Calculated properties

Formula, System, Theory, Remark, Initial-state oxygen 1s core-electron binding energy minus its mean value in the film without defects [eV], Defect-induced initial-state shift in the O 1s binding energy of the same atom [eV]
melt-quenched amorphous InGaZnO₄ (quench rate 3 K/ps), "O atom (bonded to 1 Ga and 2 Zn; 3.89 Å from the defect) at an O vacancy holding two H (charge +2; as one H on metal and a hydroxyl; the missing O was bonded to 2 In and 1 Ga; nearest metals Ga at 1.9 Å, In at 2.0 Å, In at 2.3 Å, Ga at 3.3 Å and Zn at 3.6 Å)", r2SCAN, "not checked against measurements; a learned potential made the glass; without the cell's charged background, about 0.2 eV higher per unit of positive charge; with the core hole its sign may differ", -0.04, 0.08